Computed values

Cs2AgAlCl6 (Fm-3m), fixed Cs2KAlCl6 cell | r2SCAN+D3(BJ) (remark: without LO-TO splitting) | highest zone-center phonon: 277 cm-1
ZrPt2Se4Te2 (P-3m1) | HSE06 | density of states within about 0.2 eV of the Fermi level: 0.157 states/eV per atom
ordered CdS0.5Se0.5 (P-4m2), +4.5% biaxial strain in (110), no Poisson relaxation | LDA | energy relative to the unstrained cell: 37.20 meV/atom | mean in-plane stress, positive in tension: 4.933 GPa
ordered InAs0.75Sb0.25 (R3m) | HSE06 | volume: 30.1 Å³/atom
AgInSe2 (P3m1) | r2SCAN | lattice constant a: 4.317 Å | lattice constant c: 7.040 Å | density: 5.564 g/cm³ | mean distance to the nearest neighbour: 2.584 Å [experiment: AgInSe2 (chalcopyrite, I-42d): density 5.81 g/cm³ (X-ray)]
In2BiSbS6 (Pmn2_1), (100) plane strained biaxially by -0.75% | r2SCAN (remark: without LO-TO splitting) | highest zone-center phonon: 322 cm-1
Li2GeF6 (P-31m), fixed Li2SnF6 cell | r2SCAN (remark: doubtful: two programs disagree under PBEsol) | static dielectric constant: 10.6
CsRbLi2Hg2S4 (Cmm2) | r2SCAN | formation energy: -1.06 eV/atom
Fe2Pt3Mn (C2/m) | PET-OMat-S (machine-learned potential) (remark: not the ground state) | formation energy: -0.27 eV/atom
TiRh3 (Pm-3m), +3% strain along [001], no Poisson relaxation | HSE06 | computed band gap: 0.00 eV [experiment: unstrained TiRh3 (Pm-3m): band gap 0 eV (a metal, no gap)]
CaAl2O4 (P2_1/m), (001) plane strained biaxially by -1.6% | AM05 | computed smallest direct gap: 5.231 eV
LaSnO (P4/nmm) | HISS | computed band gap: 0.00 eV
Ge5C3 (Cm), -1% biaxial strain in the (001) plane | LDA | computed band gap: 0.00 eV
Ag2TeI4 (I4/m), (100) plane strained biaxially by -1.6% | r2SCAN | computed smallest direct gap: 1.706 eV
NiZn2 (P-3m1) | HSE06 (remark: without LO-TO splitting) | highest zone-center phonon: 241 cm-1
YCu6Sb (P4/mmm) | r2SCAN | volume: 15.2 Å³/atom
Ba2ScNaO4 (P4/mmm) | MACE-MPA-0 (machine-learned potential) | elastic constant C44: 10.08 GPa | Poisson's ratio (Hill average): 0.325
CaZn2H3O3F3 (Cm) | WC (remark: doubtful: it includes the strain energy of another functional's geometry) | formation energy: -2.00 eV/atom
Hf2GeN (P6_3/mmc) | SevenNet-0 (machine-learned potential) | lowest optical phonon at the zone centre (negative if imaginary): 42.79 cm⁻¹
Ir3Si2Al (P4/mmm) | PBEsol | lowest optical phonon at the zone centre (negative if imaginary): 36.36 cm⁻¹
ordered In0.5Ga0.5P0.25As0.75 (P3m1), +3.6% strain along [0001], no Poisson relaxation | PBEsol | lowest optical phonon at the zone centre (negative if imaginary): 39.17 cm⁻¹
Cu2ZnSiS3Se (Cm) | GW (G₀W₀@PBEsol) | computed band gap: 1.82 eV
ordered Mg0.8Zn0.2S (R-3m) | PBEsol | elastic constant C13: 45.13 GPa | elastic constant C33: 154.6 GPa | elastic constant C44: 50.03 GPa | Poisson's ratio (Hill average): 0.240 | longitudinal speed of sound in a polycrystal: 6.917 km/s | transverse speed of sound in a polycrystal: 4.043 km/s
BeZn3Te3S (Cm) | r2SCAN (remark: without LO-TO splitting) | highest zone-center phonon: 483 cm-1